Calculated properties

[r²SCAN] MgTiSeCl3 (space group P21/m): largest transfer integral within the frontier d-band manifold = 0.635 eV, spread in frontier d-orbital energies εd = 0.15 eV, W (frontier d-orbital bandwidth) = 1.88 eV, number of dimensions spanned by the strong hopping paths = 1
[r²SCAN] V4S9Br4 (space group P4/nmm): largest transfer integral within the frontier d-band manifold = 0.121 eV, spread in frontier d-orbital energies εd = 0.00 eV, W (frontier d-orbital bandwidth) = 0.61 eV, number of dimensions spanned by the strong hopping paths = 2
[PBEsol] VP2O7 (space group Fdd2): largest transfer integral within the frontier d-band manifold = 0.034 eV, spread in frontier d-orbital energies εd = 0.00 eV, frontier d-band width = 0.36 eV, number of dimensions spanned by the strong hopping paths = 3